First-principles data

[HSE] InCd3Ir2Sr4 (Cm): atomic volume = 29 Å³/atom
[optB88-vdW] ScGeNbO6 (P4_2nm) (remark: doubtful: it includes the strain energy of another functional's geometry): formation energy from the elements = -2.8 eV atom⁻¹
[r²SCAN] HfTaSi (I4/mmm), (001) surface, 14.5 Å film: surface energy γ = 2.1 J/m²
[r²SCAN] Pd3S4 (Fd-3m), neutral S-on-Pd antisite (6-fold site), 56-atom cell: electronic DOS in a window of about ±0.4 eV centered on the Fermi energy = 0.439 states/eV per atom